DFT results

formula & system & theory & remark & result \\
\hline
splitting of Si(OSiH$_3$)$_2$(CH$_3$)–OSiH$_3$ (a cluster mimicking low-k organosilica) at the Si–O bond by HCl under aqueous conditions & explicit solvation by 3 extra waters, 1 molar etchant in preassociated form, associative channel, distinct from the lowest channel identified & ωB97M-V/C-PCM//B3LYP-D4 & this method missed its lab check & Gibbs energy barrier at 25 °C (largest rise from the reactants or any minimum reached first) 90.5 kJ/mol \\
HfF$_3$(NH$_3$)⁺ formation from gas-phase HfF$_4$(NH$_3$) (e⁻ + HfF$_4$(NH$_3$) → HfF$_3$(NH$_3$)⁺ + F + 2e⁻) & - & B2GP-PLYP-D3(BJ)//ωB97X-D3(BJ) & not checked against measurements & thermochemical threshold energy at 0 K 12.87 eV \\
amorphous mixed oxide of indium, gallium and zinc in the atomic proportions 1:2:1 & O atom (bonded to 1 In and 2 Ga at 1.85 to 2.10 Å) (the lower in coupling of 2 such), non-defective cell, melt-quench realization 2 & HSE06 on r2SCAN geometries & such values missed their lab check; a learned potential made the glass & quadrupole coupling C_Q of ¹⁷O 4.51 MHz \\
3C-SiC (F-43m) with Sb on 3.12% of the Si sites (1.5×10²¹ cm⁻³) & periodic array of neutral dopants, at the undoped r2SCAN lattice, no spin-orbit coupling & LAK on r2SCAN geometries & not checked against measurements & band velocity relative to the undoped band's (corrected for the array's band folding, at the Fermi surface) 1; spectral weight kept by the unfolded band (at the Fermi surface) 99 %; share of the band on Sb (at the Fermi surface) 8.5 %; share of the band on the replaced atom before doping (at the Fermi surface) 2.3 % \\
clean Si(001)-2×1 & reaction GaCl(g) → GaCl* (adsorption of a growth species), 2.36 nm² cell & rev-vdW-DF2//r2SCAN+rVV10 & not checked against measurements & adsorption energy (negative if bound) -1.33 eV \\
Cu(111) (clean surface) & C atom (bonded to H and 2 C) of intact adsorbed acetylacetone (enol), surface coverage 1.14 nm⁻² & r2SCAN+rVV10 & - & bond length C-H 1.08 Å; shortest bond length C-C 1.38 Å; longest bond length C-C 1.42 Å; height above the adsorbate-free surface's top heavy atom 3.3 Å \\
gas-phase reaction CH3CH2OH + cyclo[OSiH2OSiH2OSiH2OSiH2] → CH3CH2OSiH2OSiH2OSiH2OSiH2OH & second reactant: a molecular model of a siloxane ring of four Si; surface modeled: silica & PW6B95-D3(BJ)//ωB97X-D3(BJ) & not checked against measurements & activation enthalpy at 298 K (from separated reactants, singlet path) 88.4 kJ/mol \\
5-layer stack of WS2 in AbA CaC BcB CaC AcA stacking & sites labeled bottom to top, uppercase for anions and lowercase for cations & rev-vdW-DF2 with spin-orbit coupling & not checked against measurements & valence band maximum relative to the vacuum above (at Γ) -5.369 eV; share of the valence band maximum on layer 1 from the bottom 10 %; share of the valence band maximum on layer 2 from the bottom 32 %; share of the valence band maximum on layer 3 from the bottom 31 %; share of the valence band maximum on layer 4 from the bottom 22 %; share of the valence band maximum on layer 5 from the bottom 5 % \\
Ir(111) surface with a 1/4 ML (2×2) oxygen overlayer in fcc hollow sites & Cl atom (in CH3AlCl; bonded to Al) of reacted AlMe2Cl (split into CH3AlCl (on Ir and O) and CH3 (on O)), surface coverage 0.98 nm⁻² & r2SCAN on r2SCAN+rVV10 geometries & other products may be lower & Bader charge of Cl (ground state) -0.80 e; Bader charge of Cl (with the core hole, counting its charge) -0.02 e; adsorbate's gain of Bader electrons with the core hole (which overstates the charge transfer) 0.45 \\
sinoite (disilicon dinitride oxide) & (H$_{i}$–B$_{Si}$) defect complex, most stable geometry for each charge state & HSEsol & not checked against measurements & transition level above valence band (+1/0) 0.16 eV; pressure coefficient of the transition level's height above the valence band (+1/0) 61 meV/GPa; pressure coefficient of the transition level's depth below the conduction band (+1/0) -2 meV/GPa \\
the aqueous cleavage of the Ge-Ge bond of Ge(GeH3)(OH)2-GeH3 (a cluster model of germanium) by HF2⁻ & 3 further explicit waters, etchant at 1 mol/L, an alternative to the lowest path found, direct path with no adduct & PBE0-D3(BJ)/SMD//B3LYP-D4 & this method missed its lab check; ωB97M-V's barriers for Ge and SiGe are far above those from measured etch rates & Gibbs energy barrier at 25 °C (largest rise from the reactants or any minimum reached first) 141.8 kJ/mol \\
gaseous SbI3 & name: antimony triiodide & CCSD(T)//ωB97X-D3(BJ) & not checked against measurements; probably a little low, as the bonds to iodine come out too short & vertical electron affinity 0.92 eV; anion vertical detachment energy 3.46 eV \\
α-gallium(III) nitride & Co$_{Ga}$, total spin moment of 5 μB in the +1 charge state and 4 μB in the 0 charge state & r2SCAN meta-GGA & - & mass-weighted displacement ΔQ between the charge states (+1/0) 0.79 amu^½ Å; largest displacement of an atom between the charge states (+1/0) 0.05 Å \\
gaseous TiF4(OMe2) & name: (dimethyl ether)tetrafluorotitanium & ωB97M-V//ωB97X-D3(BJ) & - & Ti 3d share of the extra electron's orbital in the relaxed anion 75 %; F 2p share of the extra electron's orbital in the relaxed anion 14 %; share of the extra electron's orbital in the relaxed anion that lies outside the free atoms' occupied shells 11 %; root-mean-square radius of the extra electron's orbital in the relaxed anion 1.1 Å \\
bare monoclinic HfO$_2$($\bar{1}$11) substrate & ordered monolayer of the carboxylic acid C13H10O2 (R-COOH → RCOO* + H*, R = biphenyl-4-yl, H* on a surface anion), surface density 4.58 molecules per nm², 2 in each cell & optB88-vdW on rev-vdW-DF2 geometries & this kind of calculation missed its lab check; such changes were mostly too negative & change in work function on coating (the step in the vacuum level, with no band bending) -2.14 eV \\
wurtzite CoO(0001) with 5.7 bridging OH per nm² (a model of cobalt's native oxide) & reaction Hf(OiPr)4 → Hf(OiPr)3* + OiPr* (Hf(OiPr)4 = tetraisopropoxohafnium), 1.40 nm² cell & optB88-vdW//r2SCAN+rVV10 & r2SCAN+rVV10 missed its lab check on barriers; the saddle may be that of another motion; this method nearly closes the oxide's gap & transition-state energy (relative to the separated reactants) -2.04 eV \\
coherently strained Pt on Al(100) & - & DFT (PBEsol) & the same calculation in r2SCAN+rVV10 missed its lab check on wetting; the program warned about an electronic state & binding energy per atom of the first monolayer against free atoms (positive if bound) 7.51 eV \\
O vacancy with two H inside, in amorphous InGaZnO (cation ratio In:Ga:Zn = 2:1:3) & averaged over sites, E$_F$ = CBM, ½O$_2$ and ½H$_2$ references & HSE06 hybrid DFT & a learned potential made the glass; not checked against measurements & formation energy (charge +2) 2.27 eV; formation energy (charge 0) 3.74 eV \\
gaseous V(O)Me2⁻ & triplet, anion of: dimethyloxovanadium & ωB97X-D3(BJ) & - & Hirshfeld charge on the V atom 0.25 e; Hirshfeld charge on the O atom -0.52 e; Hirshfeld charge on each methyl ligand -0.37 e; Hirshfeld spin population on the V atom 2.01; Hirshfeld spin population on the O atom -0.08; Hirshfeld spin population on each methyl ligand 0.03 \\
substitutional F on the S site in freestanding 1T-HfS$_2$ monolayer & - & HSE06 hybrid DFT & a carrier spreads over the cell; such sites, shapes and spins missed their lab check & net spin moment (charge 0) 1 μB; distance from the F atom to its nearest neighbour, Hf (charge 0) 2.33 Å; Bader charge of the F atom (charge 0) -0.84 e \\
the gas-phase dissociation MnBr(CO)2 → MnBr(CO) + CO & - & PBE0-D3(BJ)//ωB97X-D3(BJ) & not checked against measurements & bond dissociation energy at 0 K 0.75 eV \\
unsupported ultrathin film of alpha-phase Al$_2$O$_3$ (corundum, R$\bar{3}$c) consisting of 8 cation layers parallel to (10$\bar{1}$0) & indexed on a 4.8 × 4.8 × 13.0 Å cell, 2×1 cell, bare, doped with 2 Mg for Al and 1 O vacancy per 123 Å² cell, dopants in the outermost cation layer & LDA on r2SCAN+rVV10 geometries & the same calculation in r2SCAN+rVV10 missed its lab check & segregation energy from the film's middle (negative if favorable) -0.960 eV per Mg \\
monoclinic HfO$_2$(010) sandwiched between TiN(001) electrodes with an excess of 3.7 O atoms/nm² & Ti atom (bonded to 5 N at 2.00 to 2.12 Å and 1 O at 2.18 Å; bonded to the added O; 2.1 Å into the electrode from the electrode's outer plane) at O on N's site (4.2 Å into the electrode from the electrode's outer plane) in a stack & r2SCAN ΔSCF & atoms' shifts narrowly missed their lab check; one small model of the interface & core-level Ti 2p3/2 binding energy (from the Fermi level, calibrated to one measured line) 455.12 eV; core-level Ti 2p binding-energy shift (relative to the mean line inside the electrode without the defect) 0.15 eV \\
Cu$_2$O(100) model of the Cu native oxide, with 5.6 bridging OH sites per nm² & tetrakis(dimethylamido)hafnium adsorbed on a full inhibitor layer of 3-hexyne (bound by hexyne + H* → C6H11*; 2.8 per nm²), in-plane cell area 1.43 nm², pressure of the gas 10 Pa & transition-state theory on rev-vdW-DF2//r2SCAN+rVV10 & not checked against measurements; with estimated vibrations & log10 of the equilibrium fractional coverage by the intact molecule, ignoring reactions (250 °C) -11.4 \\